Computed values

compound	case	method	remark	result
clean AlN(10-10)	C atom (bonded to H and 2 C; one of 3 alike) of intact adsorbed RuCp2, coverage 1.08 per nm²	PBEsol ΔSCF on r2SCAN+rVV10 geometries	not checked against measurements; partly dissociated, with a bond stretched by over 18%	core-level C 1s binding-energy shift (relative to C bonded to H, 2 C and Ru in gaseous RuCp2) -0.53 eV
α-cristobalite SiO2(101) with 4.9 single silanols per nm²	C atom (in C4H11HfO3; bonded to 3 H and C; one of 2 alike) of the adsorbed product of the step O-Hf(OEt)3* + H2O → O-Hf(OH)(OEt)2* + EtOH (earlier: Hf(OEt)4 monomer binds at O-H and loses OEt as EtOH), coverage 0.61 per nm²	HSE06 ΔSCF on r2SCAN+rVV10 geometries	not checked against measurements; the product may have lower forms	core-level C 1s binding-energy shift (relative to C bonded to 3 H and C in gaseous Hf(OEt)4) -0.11 eV
bare Mo(110)	C atom (bonded to 2 H and 2 C) of intact adsorbed (2,4-dimethylpentadienyl)(ethylcyclopentadienyl)ruthenium, coverage 0.89 per nm²	r2SCAN ΔSCF on r2SCAN+rVV10 geometries	not checked against measurements; partly dissociated, with a bond stretched by over 18%; the hole is probably overscreened in this small cell; a charge-transfer final state, so the main line may lie higher	core-level C 1s binding-energy shift (relative to C bonded to 2 H and 2 C in gaseous Ru(EtCp)(dmpd), after adding the adsorbate-free surface's work function) -0.12 eV; final-state (screening) part of the C 1s shift (relative to C bonded to 2 H and 2 C in gaseous Ru(EtCp)(dmpd), after adding the adsorbate-free surface's work function) -1.51 eV
bare W(110) surface	C atom (bonded to O, and to 4 W of the surface) of intact adsorbed CO, coverage 0.88 per nm²	r2SCAN ΔSCF on r2SCAN+rVV10 geometries	not checked against measurements	C 1s binding energy shift relative to C bonded to O in gas-phase CO (work function of the adsorbate-free surface added) -6.74 eV; initial-state component of the C 1s binding energy shift with respect to C bound to O in gaseous CO, vacuum-referenced by adding the adsorbate-free surface's work function 0.01 eV; C 1s core-level shift minus its initial-state part, both relative to C bonded to O in gas-phase CO and with the adsorbate-free surface work function added -6.75 eV
Ir(111) with one fcc-bound O atom per four top-layer Ir atoms (2×2 periodicity)	C atom (bonded to 3 H and N; C-N 1.46 Å) of intact adsorbed SiMe3(NMe2), coverage 0.98 per nm²	PBEsol ΔSCF on r2SCAN+rVV10 geometries	not checked against measurements; at best metastable, as a reacted form is lower	C 1s binding energy plus the adsorbate-free surface's work function, minus the 1s binding energy of C bonded to 3 H and one N in gas-phase Me3SiNMe2 -0.12 eV
hydroxylated (0001) surface of α-Al2O3 with a bridging OH density of 15.3 nm⁻²	C atom (in C9H21O3Ti; bonded to 3 H and C; one of 6 alike) of the adsorbed product of the step O-H* + Ti(OiPr)4 → O-Ti(OiPr)3* + iPrOH, coverage 0.73 per nm²	PBEsol ΔSCF on r2SCAN+rVV10 geometries	not checked against measurements; the product may have lower forms	core-level C 1s binding-energy shift (relative to C bonded to 3 H and C in gaseous Ti(OiPr)4) -1.24 eV
bare Si(100), with buckled dimers (p(2×2))	C atom (in C6H16NSi; bonded to H, 2 C and N; one of 2 alike) of reacted SiH3(NiPr2) (split into C6H16NSi (on Si) and H (on Si)), coverage 0.85 per nm²	PBEsol ΔSCF on r2SCAN+rVV10 geometries	not checked against measurements; other products may be lower	core-level C 1s binding-energy shift (relative to C bonded to H, N and 2 C in gaseous SiH3(NiPr2)) -0.19 eV
clean surface of InGaZnO4 in the amorphous phase	C atom (bonded to H, N and 2 C; one of 2 alike) of intact adsorbed SiH3(NiPr2), coverage 0.86 per nm²	r2SCAN ΔSCF on r2SCAN+rVV10 geometries	not checked against measurements; one small patch, and a learned potential made the glass; partly dissociated, with a bond stretched by over 18%; at best metastable, as a reacted form is lower; a bond of the surface opens	core-level C 1s binding-energy shift (relative to C bonded to H, N and 2 C in gaseous SiH3(NiPr2)) 0.65 eV; initial-state part of the C 1s shift (relative to C bonded to H, N and 2 C in gaseous SiH3(NiPr2)) 1.67 eV; final-state (screening) part of the C 1s shift (relative to C bonded to H, N and 2 C in gaseous SiH3(NiPr2)) -1.02 eV